Calculated properties

VCu (P4/nmm), at 16 GPa by CHGNet 0.3.0 (machine-learned potential) → lowest optical phonon frequency at Γ (imaginary shown as negative) 160.7 cm⁻¹
MnFe3B2 (Fmm2) by PBEsol+DMFT → computed electronic band gap 0.00 eV
Al3CuNi2 (P-3m1), constrained to the Pd2CuAl3 lattice by PBEsol → DOS near EF (about ±0.2 eV) 0.291 states/eV per atom
LiSr2AsO (P4/mmm) by B1WC → computed Eg (direct) 0.669 eV
ordered Cd0.2Hg0.2Zn0.6Te (R3m) by PBEsol → bulk elastic modulus 46 GPa
Ni6Y2B (Fm-3m) by vdW-DF2 → volume 14.4 Å³/atom
Zr2Mg2SrO7 (Imm2) by MACE-MPA-0 (machine-learned potential) (remark: without LO-TO splitting) → top zone-centre optical mode 711 cm⁻¹
Sn2Cu2Ba (C2/m) by PBEsol → Debye characteristic temperature from elastic data 241.5 K
Al2Li (Fm-3m) by LDA (VWN) → DOS near EF (about ±0.2 eV) 0.377 states/eV per atom, average Fermi velocity 10.94 10⁵ m/s
La2MgN2 (I4/mmm) by PBEsol → bulk elastic modulus 93 GPa
3R-AlCuO2, -2% [0001] uniaxial strain by PBEsol → computed Eg (direct) 2.585 eV
ordered Cd0.25Mg0.75O (P-4m2) by SCAN0 → volume 12.6 Å³/atom
YGaH6 (R-3m) by rVV10 → ΔEf -0.01 eV/atom
SrSF (C2/m) by SOGGA → ΔEf -2.65 eV/atom
HfVCN (I-4m2) by PBEsol → volume 10.4 Å³/atom
ordered LiCl0.5Br0.5 (P-4m2) by AM05 → computed Eg (direct) 5.280 eV
Pt2Mo (Immm), -3% [010] uniaxial strain by PBEsol+DMFT → max. long-lived d moment (PM state) 0.106 Bohr magnetons, highest instantaneous on-site magnetic moment of the d electrons 1.787 Bohr magnetons, m*/m_band 1.080
GaNiCoHf (Imm2) by PBEsol → volume 13.3 Å³/atom
ZrHf2SSe5 (Cm), under biaxial strain of +2% in the (001) plane by rVV10 → strain energy Es 7.977 meV atom⁻¹, average in-plane normal stress (+ tensile, − compressive) 2.437 GPa
Au2SiSe3 (Cc) by PBEsol → bulk elastic modulus 29 GPa
Mn6Ga2SnSi3 (Cmmm) by LDA (remark: doubtful: it includes the strain energy of another functional's geometry) → ΔEf -0.09 eV/atom
InSc3Ag2 (P4/mmm) by HSE06 → ΔEf -0.38 eV/atom
Au5Hf (P-62m) by HSE06 → computed electronic band gap 0.00 eV
Al3Ga2InSb6 (P3m1) by HISS+SOC → computed electronic band gap 0.65 eV